Computed values

r²SCAN predicts that ZrPd4Au4 [I4/mmm] has a bulk modulus B of 166 GPa. r2SCAN+rVV10 gives V_Se⁰ in Tl2Pb2Se3 [#12] a net moment change per monovacancy (ΔM_vac) of 0.00 μB. r²SCAN predicts that Ru3Ir7(510) [#12] has a surface energy γ of 2.6 J m⁻². r2SCAN+rVV10 gives Pr2Cu2Sn3 [#63] an elongation of the crystal's equilibrium form of 1.14, an equilibrium crystal shape (ECS) flatness of 1.093, a percentage of total facet area from the dominant form in the equilibrium morphology of 31 %, a weighted surface energy of the Wulff shape of 1.07 J m⁻², an energy of formation of a 5 nm nanocrystal of -0.417 eV/atom and an equilibrium morphology sphericity of 0.95. r²SCAN predicts that YPd2Al3(11-21) [#191] has a work function of 4.2 eV. r²SCAN gives Gd3Sc5O12 [#230] a crystallographic density Dx of 5.54 g/cc, an energy relative to competing phases of 91 meV per atom and a cohesion energy of 7.04 eV/atom. r²SCAN predicts that Nb5Pt [#65] has a formation energy from the elements of -0.3 eV/atom. r²SCAN gives Ba2Zr7O16(11-23) [#148] a VBM depth below vacuum of 6.2 eV. the study of a defect (r2SCAN, against HSE06's band edges, with one trapped carrier's self-interaction removed) gives Li_Zn in willemite (Zn2SiO4) an E_f(defect) at EF = (EV + EC)/2 for the most favorable chemical potentials of 0.77 eV. r2SCAN+rVV10 predicts that SnIr2O6 [#162] (remark: the magnetic order is undecided) has a maximum atomic magnetic moment μ_max of 0.49 μB, a saturation magnetisation μ_0M_s of 0.23 T and a FM stabilisation energy against the most favourable competing order of 2 meV per magnetic atom. HSE06 with spin-orbit coupling gives Hg2Cd2ZnSe5 [#119] a theoretical electronic band gap of 0.7 eV. r2SCAN+rVV10 gives ordered Mg0.75Cd0.25S(114) [#115] a VBM depth below vacuum of 6.5 eV. r2SCAN+rVV10, against HSE06's band edges predicts that Ni_i in HgCd2Te3 [#9] has a donor level below the CBM of 0.17 eV and an ionisation energy of the defect's deepest level with respect to the closer band edge of 0.17 eV. r2SCAN+rVV10 gives Mg3Al14O24 [Cm] a net magnetic moment μ of 0.0 μB/atom. r2SCAN+rVV10 predicts that Bi3SbTe2 [#164] has a cell volume per atom of 34 Å³/atom. HSE06 gives RbCuPdSe5 [#11] a theoretical electronic band gap of 1.8 eV.